Task: estimate the GGA-PBEsol result for alpha-Co (0001) in P6₃/mmc, #194 (5.9 Å thin film).
Answer: surface energy per unit area 2.57 J/m^2
When Co (β (HCP), P63/mmc) is measured, the mean surface energy is 2.1 J/m².

Task: estimate the GGA-PBEsol result for BaPCl (010) in Cc, #9 (4.7 Å thin film).
Answer: surface energy per unit area 0.20 J/m^2